We ran GGA-PBEsol on Ba6Se4S (C2/m) and found that its volume is 37.6 Å^3/atom.

We ran HSE06+D3 on C$_3$H$_3$BrN$_2$O$_3$ (P2$_1$/m, #11) (+0.5% equibiaxial strain in (001)) and found that its maximum distance from N to its first-shell neighbors is 1.378 Å and its strain along the (001) plane normal is -0.143 %.

When MoCo$_4$Pt (F-43m, #216) is calculated with GGA-PBEsol, the lattice parameter along the a axis is 6.524 Å, the ρ$_{calc}$ is 12.60 g/cm³, the mean nearest-neighbour (NN) spacing is 2.437 Å, the shortest bond length from Mo to its first coordination sphere is 2.705 Å and the maximum distance from Mo to its first-shell neighbors is 2.825 Å.

We ran r²SCAN on AgH$_2$OCl (Pmma, #51) (-1% equibiaxial strain in (001)) and found that its electron effective mass is 0.38 m_e.

When AgZrNO (P4/mmm, #123) (at a pressure of 5 GPa) is calculated with r²SCAN, the volumetric strain is -2.294 %.

When Y$_2$Se$_3$ (R-3, #148) is calculated with GLLB-SC, the direction-averaged hole mass m$_h$ (harmonic mean) is 0.557 m_e.

When CsBaBi (P4/nmm, #129) (at a pressure of 3 GPa) is calculated with GLLB-SC, the direction-averaged hole mass m$_h$ (harmonic mean) is 0.749 m_e.

When Sn$_6$Si$_3$C (R3m, #160) is calculated with GGA-PBEsol, the volume is 26.1 Å^3/atom.

When Nb$_4$GaS$_8$ (F-43m, #216) (at a pressure of 4 GPa) is calculated with r²SCAN, the density of states within about 0.4 eV of the Fermi energy is 0.473 states/eV per atom.

We ran PET-MAD-S 1.6 (machine-learned potential) on ordered Ga$_{0.8}$Al$_{0.2}$Sb (Cm, #8) (under biaxial strain of +1.6% in the (11-20) plane, other dimensions fixed) and found that its E$_{strained}$ − E$_{unstrained}$ is 5.350 meV per atom and its average in-plane stress (tensile positive) is 1.772 GPa.

When HgZn3S4 (Amm2) (Ima2 order) is calculated with HSE, the heat of formation is -0.74 eV/atom.

When ordered ZnSn$_{0.5}$Si$_{0.5}$P$_2$ (I-4, #82) is calculated with r²SCAN, the direction-averaged hole mass m$_h$ (harmonic mean) is 0.256 m_e, the Voigt–Reuss–Hill shear modulus is 50.11 GPa, the isotropic Young's modulus in the Voigt–Reuss–Hill (VRH) scheme is 125.0 GPa, the elastic constant C$_{11}$ is 128.3 GPa and the elastic constant C$_{12}$ is 57.37 GPa.